r²SCAN gives an O atom (bonded to 2 In and 1 Ga; 3.21 Å from the defect) at interstitial H (charge -1; as H on metal; nearest metals Ga at 1.6 Å, Ga at 2.0 Å, Ga at 2.8 Å, Zn at 3.3 Å and In at 3.4 Å) in amorphous InGaZnO<sub>4</sub> with a low mass density of 4.75 g cm⁻³ (remark: not checked against measurements; a learned potential made the glass; usually not the lowest form at this charge; without the cell's charged background, about 0.2 eV higher per unit of positive charge; with the core hole its sign may differ) an O 1s binding energy shift in the initial-state approximation, relative to the O mean in the pristine film of -0.34 eV and a defect-induced initial-state shift in the O 1s binding energy of the same atom of -0.10 eV.